{"compound": "platinum dialuminide", "space_group": "Fm-3m", "system": "Sn at the Pt position, chemical potentials bounded by the elemental phases or spontaneous vacancy formation, competing compounds not considered", "method": "RPBE on r2SCAN geometries", "remark": "not checked against measurements", "defect formation energy of dissolved Sn, Pt-rich chemical potentials, bulk Sn reference [eV]": 2.76, "defect formation energy of dissolved Sn, Al-rich chemical potentials, bulk Sn reference [eV]": 0.13}
{"compound": "interstitially incorporated Sn in H-containing amorphous SiBCN (8% H)", "system": "for q = 0, averaged over cells with only the lowest-energy site of each counted", "method": "r2SCAN+rVV10 on r2SCAN geometries", "remark": "not checked against measurements; the glass is a bond-switching model; the guest binds to a flaw of the glass in some cells; the glass settled further in some cells", "insertion energy relative to bulk Sn [eV]": -0.18, "incorporation energy relative to an isolated Sn atom [eV]": -3.56}
{"compound": "extra bismuth atom in porous organosilicate glass (SiCOH) with a 2:3 methyl-to-Si ratio", "system": "q = -1, midgap Fermi level, mean over the most stable site in each supercell", "method": "PBEsol on r2SCAN geometries", "remark": "not checked against measurements; the glass is a bond-switching model", "insertion energy relative to bulk Bi [eV]": 4.02, "incorporation energy relative to an isolated Bi atom [eV]": 1.12}
{"compound": "Ge atom inserted into amorphous ZrO₂", "system": "q = +4, midgap Fermi level, mean over the most stable site in each supercell", "method": "PBEsol on r2SCAN geometries", "remark": "not checked against measurements; a learned potential made the glass", "insertion energy relative to bulk Ge [eV]": -0.35, "incorporation energy relative to an isolated Ge atom [eV]": -4.50}
{"compound": "CoSi2", "space_group": "Fm-3m", "system": "Hf on Co's site", "method": "RPBE on r2SCAN geometries", "remark": "not checked against measurements", "defect formation energy of dissolved Hf, chemical potentials fixed by bulk Hf and bulk Co [eV]": 2.88}
{"compound": "AlMo₃", "space_group": "Pm-3n", "system": "Cd at the Mo position", "method": "RPBE on r2SCAN geometries", "remark": "not checked against measurements", "defect formation energy of dissolved Cd, chemical potentials fixed by bulk Cd and bulk Mo [eV]": 2.63}
{"compound": "Al₃Ni₂", "space_group": "P-3m1", "system": "Os at the Al position, lowest-energy inequivalent site, rich limits bounded by the elemental phases or spontaneous vacancy formation, competing compounds not considered", "method": "optB86b-vdW on r2SCAN geometries", "remark": "not checked against measurements", "defect formation energy of dissolved Os, Ni-rich chemical potentials, bulk Os reference [eV]": 1.35, "defect formation energy of dissolved Os, Al-rich chemical potentials, bulk Os reference [eV]": 2.38}
{"compound": "AlTi₂C", "space_group": "P6₃/mmc", "system": "Na at the Ti position", "method": "PBEsol on r2SCAN geometries", "remark": "not checked against measurements; a structure wasn't relaxed in its final electronic state", "defect formation energy of dissolved Na, chemical potentials fixed by bulk Na and bulk Ti [eV]": 4.71}
{"compound": "Ta₄N₃", "space_group": "I4/mmm", "system": "Pt at the Ta position, ordered-vacancy NaCl-type structure, most stable of the symmetry-inequivalent sites", "method": "PBEsol on r2SCAN geometries", "remark": "not checked against measurements", "defect formation energy of dissolved Pt, chemical potentials fixed by bulk Pt and bulk Ta [eV]": 2.63}
{"compound": "extra Rh atom in PSG with P:Si = 1:8", "system": "q = +2, midgap Fermi level, mean over the most stable site in each supercell", "method": "HSE06 on r2SCAN geometries", "remark": "not checked against measurements; the glass is a bond-switching model", "incorporation energy relative to an isolated Rh atom [eV]": -0.12}
{"compound": "As₂Se₃ (amorphous)", "system": "one triplet O2 molecule, most stable site in a single supercell, center 2.79 Å from the nearest unperturbed host atom, shortest guest–host distance d(O–As) = 2.81 Å", "method": "PBE0-D3(BJ) on r2SCAN+rVV10 geometries", "remark": "not checked against measurements; a learned potential made the glass; the search can miss sites where the gas takes an electron or reacts", "energy of solution from the gas phase (negative if energetically favourable) [eV]": 0.03}
{"compound": "titanium", "space_group": "P6₃/mmc", "system": "Ir interstitial defect", "method": "RPBE on r2SCAN geometries", "remark": "not checked against measurements", "heat of solution of Ir from bulk iridium [eV]": 0.41}